First-principles data

Cl/Al(111) at a coverage of 7.3 atoms/nm², recoil ejection of AlCl2 from the surface, simulated at 0 K in a 0.83 nm² cell, one trajectory: AlCl2 (2 Al-Cl bonds to the surface, Al 2.07 Å below the highest atom) kicked as a whole along the outward normal with 6.847 eV, the departing fragment being the kicked atoms plus any ligands held on them, less any that have broken away
functional: r²SCAN molecular dynamics
remark: the fragment may still share charge with the slab where its flight was stopped
magnetic moment within the departing fragment's atomic spheres (at 14.95 fs): 0.00 μB
magnetic moment within the departing fragment's atomic spheres (at 29.46 fs): 0.00 μB
magnetic moment within the departing fragment's atomic spheres (at 48.85 fs): 0.00 μB
magnetic moment within the departing fragment's atomic spheres (at 71.98 fs): 0.00 μB
magnetic moment within the departing fragment's atomic spheres (at 113.08 fs): 0.00 μB

initially bare TiN(100) with 11.2 O_N substitutions per nm², recoil ejection of TiO from the surface, kick along the outward normal to the group TiO as a whole with ligands that it shared with its neighbours, which has 4 Ti-O and 3 O-Ti bonds to the surface and whose Ti lies 0.88 Å below the highest atom, 0.71 nm² cell at 0 K, one trajectory after a recoil of 7.328 eV, the departing fragment being the kicked atoms with any ligands that hung on them, less any that have broken away
functional: r²SCAN molecular dynamics
magnetic moment within the departing fragment's atomic spheres (at 175.71 fs): 2.51 μB
magnetic moment within the departing fragment's atomic spheres (at 178.51 fs): 2.51 μB

initially bare W(110), then modified (added H: 1.2 per nm²), recoil ejection of WH from the surface, kick along the outward normal to the group WH as a whole with ligands that it shared with its neighbours, which has 10 W-W and 2 H-W bonds to the surface and whose W lies 1.10 Å below the highest atom, 0.85 nm² cell at 0 K, one trajectory after a recoil of 10.74 eV, the departing fragment being the kicked atoms with any ligands that hung on them, less any that have broken away
functional: r²SCAN molecular dynamics
magnetic moment within the departing fragment's atomic spheres (at 16.19 fs): 0.00 μB
magnetic moment within the departing fragment's atomic spheres (at 33.79 fs): 1.54 μB
magnetic moment within the departing fragment's atomic spheres (at 51.39 fs): 2.26 μB
magnetic moment within the departing fragment's atomic spheres (at 73.39 fs): 3.38 μB
magnetic moment within the departing fragment's atomic spheres (at 99.39 fs): 3.91 μB
magnetic moment within the departing fragment's atomic spheres (at 131.92 fs): 4.19 μB

one-layer MoS2 with 8.6 S atoms per nm² replaced by F, recoil ejection of MoF from the surface, Mo at z_top − 1.90 Å (z_top = highest atom), MoF kicked as one unit along the outward normal with its shared ligands, bonded to the surface via 3 Mo-S, 2 Mo-F and 2 F-Mo, A = 1.40 nm², T = 0 K, 10.65 eV recoil, single trajectory, fragment = kicked atoms + ligands that went with them − any that came off
functional: r²SCAN molecular dynamics
magnetic moment within the departing fragment's atomic spheres (at 14.28 fs): 1.53 μB
magnetic moment within the departing fragment's atomic spheres (at 31.21 fs): 2.80 μB
magnetic moment within the departing fragment's atomic spheres (at 50.66 fs): 2.90 μB
magnetic moment within the departing fragment's atomic spheres (at 69.76 fs): 3.26 μB
magnetic moment within the departing fragment's atomic spheres (at 89.37 fs): 3.34 μB
magnetic moment within the departing fragment's atomic spheres (at 112.15 fs): 3.32 μB